Computed values

According to DFT-r2SCAN, the (100) surface of Ba3Al10GeO20 (C2/m) (ending in 2 O over Ba) has a surface energy σ of 1.56 J/m².

At the DFT-r2SCAN level, the (111) surface of RuAl6 (Cmcm, #63) (terminated by Al over Al and 2 Al) shows a surface energy σ of 1.17 J/m².